First-principles data

crystal & system & theory & remark & result \\
\hline
clean Cu(111) & reaction HfCpCl3 → Hf(C5H5)Cl2* + Cl* (HfCpCl3 = trichloro(cyclopentadienyl)hafnium) at a full inhibitor layer of acetic acid (bound by AcOH → C2H3O2* + ½ H2; 6.7 per nm²), less one molecule per cell,, simulation cell cross-section 1.48 nm² & r2SCAN+rVV10 & not checked against measurements; the inhibitors move aside, over an unknown barrier; the top may be a constrained point on the way into the layer & ΔE$_{TS}$ (vs. separated reactants) -0.92 eV; change in transition-state energy on inhibition, inhibited minus uninhibited, most favourable site on each surface 0.17 eV \\
α-cristobalite SiO2(101) with 4.9 NH2 per nm² & reaction N-H* + MoOCl4 → N-MoCl4(OH)*, 1.63 nm² cell & ωB97M-V//r2SCAN+rVV10 & not checked against measurements; includes a surface proton's move; other bonds change too; the slab has a lower form; the surface is metastable, as it has a lower form & adsorbed-product state energy with respect to the isolated reactants 0.34 eV \\
clean TiN(100) surface & reaction [CH3S]* + Mo(CO)6 → [CH3S]Mo(CO)5* + CO at a full inhibitor layer of methanethiol (bound by MeSH → CH3S* + ½ H2; 6.2 per nm²), simulation cell cross-section 1.78 nm² & rev-vdW-DF2//r2SCAN+rVV10 & not checked against measurements; from a constrained structure, not a true saddle & ΔE$_{TS}$ (vs. separated reactants) 1.33 eV; transition-state energy relative to the adsorbed state 1.66 eV \\
clean W(110) & reaction [C4H9S]* + HfCp2Cl2 → Cl* + [C4H9S]Hf(C5H5)2Cl (HfCp2Cl2 = dichlorobis(cyclopentadienyl)hafnium) at a full inhibitor layer of butanethiol (bound by BuSH → C4H9S* + ½ H2; 6.1 per nm²), simulation cell cross-section 1.48 nm² & optB88-vdW//r2SCAN+rVV10 & not checked against measurements; an inhibitor lifts off the surface, over an unknown barrier; from a constrained structure, not a true saddle & ΔE$_{TS}$ (vs. separated reactants) 5.56 eV; transition-state energy relative to the adsorbed state 6.08 eV \\
H-covered Ru(0001) (1 ML, fcc sites) & reaction Hf(MeCp)2Me(OMe) → Hf(MeCp)2(OMe)* + Me* (Hf(MeCp)2Me(OMe) = methoxo(methyl)bis(methylcyclopentadienyl)hafnium), simulation cell cross-section 1.01 nm² & rev-vdW-DF2//r2SCAN+rVV10 & r2SCAN+rVV10 missed its lab check on barriers; from a constrained structure, not a true saddle & ΔE$_{TS}$ (vs. separated reactants) 0.17 eV \\
amorphous HfO2 with 6.7 OH per nm² & reaction HfCl4 → HfCl4* (between the inhibitors) at a full inhibitor layer of pinacolborane (bound by HBpin + H* → BC6H12O2* + H2; 3.3 per nm²), less one molecule per cell,, 1.19 nm² cell & ωB97M-V//r2SCAN+rVV10 & not checked against measurements; one patch of a glass that a learned potential made & adsorbed-product state energy with respect to the isolated reactants -2.15 eV \\
a-Al$_2$O$_3$ with a surface OH coverage of 7.2 per nm² & reaction O-H* + MoO2Cl2 → O-MoO2Cl* + HCl at a full inhibitor layer of octylphosphonic acid (bound by OctPO3H2 → OctPO3H2*; 4.5 per nm²), less one molecule per cell,, simulation cell cross-section 1.11 nm² & r2SCAN+rVV10 & not checked against measurements; one patch of a glass that a learned potential made; the reference layer relaxed to a lower form; the slab has a lower form & ΔE$_{rxn}$ (separated reactants → separated products) 0.21 eV \\
amorphous WO3 with 4.1 OH per nm² (a model of tungsten's native oxide), carrying the product of O-H* + Mo(NtBu)2(NMe2)2 → O-Mo(NtBu)2(NMe2)* + HNMe2 & reaction Mo(NtBu)2(NMe2)* + H2 → MoH(NtBu)2* + HNMe2, at a gas pressure of 10 Pa, in a 1.46 nm² simulation cell & transition-state theory on rev-vdW-DF2//r2SCAN+rVV10 & not checked against measurements; one patch of a glass that a learned potential made; the precursor's own reaction is doubtful & lg(r$_{net}$ / s⁻¹) per site, competing pathways excluded, T = 150 °C -13.0; lg(r$_{net}$ / s⁻¹) per site, competing pathways excluded, T = 250 °C -10.0; lg(r$_{net}$ / s⁻¹) per site, competing pathways excluded, T = 350 °C -7.9; lg(r$_{net}$ / s⁻¹) per site, competing pathways excluded, T = 450 °C -6.5 \\
bare WC(0001), ending in W & reaction RuCp2 → C10H9Ru* + H* (by C-H scission; RuCp2 = bis(cyclopentadienyl)ruthenium), 0.88 nm² cell & optB88-vdW//r2SCAN+rVV10 & r2SCAN+rVV10 missed its lab check on barriers; a lower, reacted state exists; the adsorbed molecule has a nearly broken bond; the saddle may be that of another motion & transition-state energy relative to the adsorbed state 0.40 eV \\
clean Co(0001) & tricarbonyl(trimethylenemethane)ruthenium adsorbed on a full inhibitor layer of butanal (bound by butanal → C4H7O* + ½ H2; 6.1 per nm²), less one molecule per cell,, at a gas pressure of 10 Pa, in a 1.47 nm² simulation cell & transition-state theory on rev-vdW-DF2//r2SCAN+rVV10 & not checked against measurements; the reference layer relaxed to a lower form; with estimated vibrations & log₁₀ of the equilibrium fractional surface coverage of the undissociated molecule at 250 °C, reactions excluded -11.4 \\
a-Si$_3$N$_4$ with 4.3 NH$_2$/nm² and 4.3 NH/nm² & (cyclopentadienyl)tris(dimethylamido)hafnium adsorbed on a full inhibitor layer of octylphosphonic acid (bound by OctPO3H2 + NH2* → PC8H18O3* + NH3; 4.3 per nm²), less one molecule per cell,, simulation cell cross-section 1.16 nm² & optB88-vdW//r2SCAN+rVV10 & not checked against measurements; one patch of a glass that a learned potential made; the reference layer relaxed to a lower form; the slab has a lower form & energy of molecular adsorption, with negative values meaning bound -0.97 eV \\